DFT results

[TM] rhombohedral AuMg4Pd2Rh in R-3m, +2% uniaxial strain parallel to [0001]: density of electronic states g(E) within roughly 0.2 eV on either side of the Fermi level = 0.428 states/eV per atom, strain-induced change in total energy = 3.093 meV/atom, tension-positive uniaxial stress = 3.239 GPa
[rSCAN] tetragonal Cu2HfIr in P4/mmm, same cell size and shape as HfIrRh2: density of electronic states g(E) within roughly 0.2 eV on either side of the Fermi level = 0.693 states/eV per atom, average Fermi velocity = 3.665 10⁵ m/s
[rev-vdW-DF2] trigonal CCuNb2S2 in P3m1, -0.5% biaxial strain parallel to (11-20): density of electronic states g(E) within roughly 0.2 eV on either side of the Fermi level = 0.275 states/eV per atom
[LDA] CaIrCu in Imma: density of electronic states g(E) within roughly 0.2 eV on either side of the Fermi level = 0.794 states/eV per atom
[HSE06] tetragonal CdCuOS in P4/nmm (remark: doubtful: it relaxed to a cell whose proportions differ from the given one's by over 8%): density of electronic states g(E) within roughly 0.2 eV on either side of the Fermi level = 0.155 states/eV per atom
[r2SCAN] orthorhombic GeNi2Sc2 in Immm, +2% biaxial strain parallel to (010): density of electronic states g(E) within roughly 0.2 eV on either side of the Fermi level = 0.665 states/eV per atom, strain-induced change in total energy = 8.514 meV/atom, mean in-plane stress σ_∥ (positive = tensile) = 4.257 GPa
[BEEF-vdW] AgIn2 in Fm-3m: density of electronic states g(E) within roughly 0.2 eV on either side of the Fermi level = 0.407 states/eV per atom, average Fermi velocity = 11.71 10⁵ m/s
[PBEsol] tetragonal PtTiZn in P4mm: density of electronic states g(E) within roughly 0.2 eV on either side of the Fermi level = 0.808 states/eV per atom, isotropic shear modulus μ (Hill approximation) = 75.61 GPa, aggregate Young's modulus Y (VRH) = 196.8 GPa, second-order elastic constant C11 = 265.4 GPa, second-order elastic constant C12 = 118.3 GPa, second-order elastic constant C13 = 126.7 GPa
[rev-vdW-DF2] monoclinic AgCa4Pd4Zn in C2/m: density of electronic states g(E) within roughly 0.2 eV on either side of the Fermi level = 0.389 states/eV per atom
[OFR2] MgTiCuZn in F-43m, at 10 GPa: density of electronic states g(E) within roughly 0.2 eV on either side of the Fermi level = 0.481 states/eV per atom, average Fermi velocity = 4.445 10⁵ m/s
[PBEsol+SOC] trigonal Al2Fe7 in P-3m1, at a pressure of 6 GPa: density of electronic states g(E) within roughly 0.2 eV on either side of the Fermi level = 0.849 states/eV per atom, highest spin magnetic moment among all atomic sites = 2.321 μ_B, magnitude of the largest atomic orbital magnetic moment = 0.067 μ_B
[r2SCAN] hexagonal BLi in P63/mmc: density of electronic states g(E) within roughly 0.2 eV on either side of the Fermi level = 0.147 states/eV per atom
[PBEsol] EuC2 in I4/mmm (remark: doubtful: the average over energy may be far from the value at the Fermi level itself, and can even change the other way): density of electronic states g(E) within roughly 0.2 eV on either side of the Fermi level = 2.200 states/eV per atom, average Fermi velocity = 0.702 10⁵ m/s, spin polarisation near the Fermi level = 94.32 %
[BLYP] tetragonal LaN4Sc3 in P4/mmm, same cell size and shape as YSc3N4: density of electronic states g(E) within roughly 0.2 eV on either side of the Fermi level = 0.149 states/eV per atom
[rev-vdW-DF2] orthorhombic C4Hf2MoV in Pmmm: density of electronic states g(E) within roughly 0.2 eV on either side of the Fermi level = 0.441 states/eV per atom
[OFR2] PtAu2 in P-3m1: density of electronic states g(E) within roughly 0.2 eV on either side of the Fermi level = 0.404 states/eV per atom, average Fermi velocity = 8.219 10⁵ m/s